## orthorhombic Zn$_2$Mg$_2$Cu$_4$Au (space group Imm2)
r2SCAN results
average distance between Mg and its 12 nearest neighbours: 2.743 angstrom

## monoclinic Co$_6$Ru$_3$InMg$_2$C$_3$ (space group C2/m)
PBEsol results
average distance between Mg and its 12 nearest neighbours: 2.724 angstrom
average distance between In and its 12 nearest neighbours: 2.732 angstrom